First-principles data

tetragonal Cl2 F4 K2 S1 (space group #87) was studied in DFT (r2SCAN), where its directional harmonic mean hole mass ⟨1/mh*⟩⁻¹ equals 1.340 m_0.

Within r2SCAN-L, trigonal Ba1 O3 Sr2 (space group #164) (remark: doubtful) is found to have a directional harmonic mean hole mass ⟨1/mh*⟩⁻¹ of 0.959 m_0.

Within DFT (r2SCAN), monoclinic Cd3 Cl3 P1 (space group #6) is found to have a directional harmonic mean hole mass ⟨1/mh*⟩⁻¹ of 0.383 m_0.

rhombohedral Li1 N1 Se1 Th1 (space group #166) was studied in DFT (r2SCAN), where its directional harmonic mean hole mass ⟨1/mh*⟩⁻¹ equals 1.027 m_0.

orthorhombic ordered In0.8Al0.2P (space group #44) was studied in DFT (r2SCAN), where its directional harmonic mean hole mass ⟨1/mh*⟩⁻¹ equals 0.236 m_0.

Within HLE17, rhombohedral La1 O6 Sc3 (space group #148) is found to have a directional harmonic mean hole mass ⟨1/mh*⟩⁻¹ of 2.526 m_0.

orthorhombic Cs1 Cu1 Se1 (space group #63) was studied in DFT (r2SCAN) (remark: doubtful), where its directional harmonic mean hole mass ⟨1/mh*⟩⁻¹ equals 0.589 m_0.

Within DFT (r2SCAN), orthorhombic Ba2 O6 Pb1 Ti1 (space group #38) (remark: doubtful) is found to have a directional harmonic mean hole mass ⟨1/mh*⟩⁻¹ of 0.923 m_0.

Within DFT (r2SCAN), triclinic Ag2 As1 Nb1 O6 (space group #2) is found to have a directional harmonic mean hole mass ⟨1/mh*⟩⁻¹ of 2.776 m_0.

Within TASK, orthorhombic As1 Ca1 H1 (space group #62) is found to have a directional harmonic mean hole mass ⟨1/mh*⟩⁻¹ of 0.359 m_0.

Within DFT (LDA), tetragonal Cd1 In2 P4 Si1 (space group #121) is found to have a directional harmonic mean hole mass ⟨1/mh*⟩⁻¹ of 0.360 m_0 and a maximum zone-centre phonon frequency ω_max of the modelled cell of 459.8 cm-1.

hexagonal Be1 Na1 P1 (space group #187) was studied in DFT (r2SCAN) (remark: doubtful), where its directional harmonic mean hole mass ⟨1/mh*⟩⁻¹ equals 0.607 m_0.

Cu2ScGaS4 (space group I-4) was studied in DFT (r2SCAN) (remark: doubtful), where its directional harmonic mean hole mass ⟨1/mh*⟩⁻¹ equals 2.982 m_0.

monoclinic Al5 As3 N1 P1 (space group #8) was studied in DFT (r2SCAN), where its directional harmonic mean hole mass ⟨1/mh*⟩⁻¹ equals 0.431 m_0 and its maximum zone-centre phonon frequency ω_max of the modelled cell equals 653.9 cm-1.

B6AsN5 (space group P31m) was studied in GLLB-SC, where its directional harmonic mean hole mass ⟨1/mh*⟩⁻¹ equals 0.731 m_0.

monoclinic O4 Pt1 Sn1 (space group #10) was studied in DFT (r2SCAN), where its directional harmonic mean hole mass ⟨1/mh*⟩⁻¹ equals 1.626 m_0, its G_VRH equals 91.73 GPa, its E_Hill equals 240.1 GPa, its isotropic Poisson ratio (VRH) equals 0.309 and its longitudinal wave velocity of the polycrystalline aggregate equals 6.054 km s⁻¹.

monoclinic Ag2 Au1 Br1 Se3 Te1 (space group #8) was studied in SCAN (remark: doubtful), where its directional harmonic mean hole mass ⟨1/mh*⟩⁻¹ equals 0.241 m_0.

Within r2SCAN+SOC, trigonal Cu3 K1 S1 Se1 (space group #156) is found to have a directional harmonic mean hole mass ⟨1/mh*⟩⁻¹ of 0.606 m_0.

ScLiSe2 (space group R3m) was studied in HLE17, where its directional harmonic mean hole mass ⟨1/mh*⟩⁻¹ equals 0.495 m_0.

monoclinic ordered Cs0.25Rb1.75Te (space group #6) was studied in DFT-PBEsol, where its directional harmonic mean hole mass ⟨1/mh*⟩⁻¹ equals 1.324 m_0, its G_VRH equals 4.27 GPa, its E_Hill equals 11.43 GPa, its maximum zone-centre phonon frequency ω_max of the modelled cell equals 101.5 cm-1, its ΔH_mix relative to Cs2Te (Pnma) and Rb2Te (Pnma) equals 7.872 meV per atom and its isotropic Poisson ratio (VRH) equals 0.340.

monoclinic Hg1 I1 O2 Sb1 (space group #11) was studied in mTASK, where its directional harmonic mean hole mass ⟨1/mh*⟩⁻¹ equals 1.107 m_0.

orthorhombic In1 K1 S3 (space group #36) was studied in DFT (r2SCAN), where its directional harmonic mean hole mass ⟨1/mh*⟩⁻¹ equals 0.743 m_0.

trigonal La1 O6 Pb1 Sb1 (space group #149) was studied in LMBJ (remark: doubtful), where its directional harmonic mean hole mass ⟨1/mh*⟩⁻¹ equals 3.008 m_0.

Within DFT-PBEsol, orthorhombic ordered BeTe0.5Se0.5 (space group #65) is found to have a directional harmonic mean hole mass ⟨1/mh*⟩⁻¹ of 0.443 m_0, a G_VRH of 30.50 GPa, an E_Hill of 78.69 GPa, a maximum zone-centre phonon frequency ω_max of the modelled cell of 544.4 cm-1, a ΔH_mix relative to BeSe (P42/mnm) and BeTe (P42/mnm) of 18.94 meV per atom and an isotropic Poisson ratio (VRH) of 0.290.

Within r2SCAN+rVV10, monoclinic H2 I2 O1 Pb2 S1 (space group #8) is found to have a directional harmonic mean hole mass ⟨1/mh*⟩⁻¹ of 1.040 m_0 and a maximum zone-centre phonon frequency ω_max of the modelled cell of 3700 cm-1.

rhombohedral O2 Sr1 Zn1 (space group #166) was studied in vdW-DF, where its directional harmonic mean hole mass ⟨1/mh*⟩⁻¹ equals 1.447 m_0, its second-order elastic constant C11 equals 73.45 GPa, its second-order elastic constant C12 equals 30.76 GPa, its second-order elastic constant C13 equals 45.70 GPa and its second-order elastic constant C33 equals 185.8 GPa.

Within vdW-DF-cx, monoclinic La1 S3 Te1 Tl2 Y1 (space group #6) is found to have a directional harmonic mean hole mass ⟨1/mh*⟩⁻¹ of 0.438 m_0.

Within DFT (r2SCAN), trigonal Hg1 Mg3 S6 Zn2 (space group #156) is found to have a directional harmonic mean hole mass ⟨1/mh*⟩⁻¹ of 0.572 m_0.

RbScO2 (space group P4/nmm) was studied in DFT (r2SCAN), where its directional harmonic mean hole mass ⟨1/mh*⟩⁻¹ equals 1.940 m_0.

tetragonal Mg2 N4 Si1 Sn1 (space group #121) was studied in mTASK, where its directional harmonic mean hole mass ⟨1/mh*⟩⁻¹ equals 1.369 m_0.

Within DFT (r2SCAN), triclinic As3 Ca2 N8 P1 (space group #1) is found to have a directional harmonic mean hole mass ⟨1/mh*⟩⁻¹ of 1.422 m_0, a maximum zone-centre phonon frequency ω_max of the modelled cell of 1046 cm-1 and a ΔH_mix relative to CaP2N4 (Cc) and CaAs2N4 (Cc) of 11.3 meV per atom.

Ba4S3Se (space group Pm-3m) was studied in SCAN+rVV10, where its directional harmonic mean hole mass ⟨1/mh*⟩⁻¹ equals 0.567 m_0.